| Crystal | System | Method | Remark | Result |
|---|---|---|---|---|
| reaction Ni(Me-amd)2(g) → Ni(s) + 2 CH3CHNCH3(g) + 2 HCN(g) + H2(g) | Me-amd: N,N'-dimethylacetamidinate | CCSD(T) with measured sublimation enthalpies | - | reaction enthalpy at 298 K 2.19 eV |
| bare rutile TiO2(110) | ordered monolayer of the carboxylic acid C9H18O2 (R-COOH → RCOO* + H*, R = octyl, H* on a surface anion), 3.49 molecules per nm², 2 per cell | r²SCAN+rVV10 on rev-vdW-DF2 geometries | this kind of calculation missed its lab check; sensitive to the slab's thickness; such changes were mostly too negative | change in work function on coating (the step in the vacuum level, with no band bending) -1.38 eV |
| Ni solute at the (11-21)[1-100] STGB in hcp Ru | 1.19 solute atoms per nm² | RPBE | the same calculation in r2SCAN missed its lab check | segregation energy from its most stable site in bulk Ru (negative if bound) (most stable site) -0.37 eV |
| aminated monoclinic HfO2(001) with 3.8 bridging NH2 and 3.8 bridging OH per nm² | band of the wag of NH2 bonded to two Hf (mixed with the Mo-O stretch of O bonded to Hf and Mo; one mode per cell) at the reacting site after the step N-H* + MoO2Cl2 → N-MoO2Cl* + HCl, 1.1 nm² cell | PBEsol | such values missed their lab check in r2SCAN+rVV10; the product may have lower forms | harmonic wavenumber 754 cm-1 |